formula & symmetry & functional & remark & formation energy per atom [eV atom⁻¹] \\
\hline
RuNb$_{2}$Ta & F-43m & PET-OMat-S (machine-learned potential) & - & -0.22 \\
SrSbAs & Cmcm & DFT (r2SCAN) & doubtful: it includes the strain energy of another functional's geometry & -0.86 \\
IrZrLiGe & F-43m & RPA@r2SCAN & - & -0.78 \\
ordered In$_{0.25}$Ga$_{0.5}$Al$_{0.25}$P$_{0.5}$As$_{0.5}$ & Cm & SevenNet-0 (machine-learned potential) & - & -0.39 \\
Cu$_{2}$AuPd$_{5}$ & I4/mmm & MACE-MPA-0 (machine-learned potential) & - & -0.07 \\
In$_{4}$CsI$_{5}$ & I4/m & DFT (r2SCAN) & - & -0.86 \\
AlCu$_{2}$Sr & R-3m & PET-MAD-S 1.6 (machine-learned potential) & - & -0.26 \\
Be$_{2}$SrPAs & I4mm & TM & - & -0.67 \\